First-principles data

At the HISS level, interstitial O near the interface of amorphous SiO$_2$ on amorphous InGaZnO$_4$ (model 2) (6.3 Å into the amorphous InGaZnO4 from interface 2, bonded to 1 Ga + 1 In + 1 Zn at charge +2, bonded to 1 Ga + 1 In + 1 Zn at charge -2) (remark: one site in one model; the defect moves or rebonds away from this site; not converged with the cell's size; its depth differs with its charge; the same calculation in HSE06 missed its lab check) shows a thermodynamic transition level ε(0/-2) relative to the valence band maximum of amorphous InGaZnO$_4$ of 2.24 eV.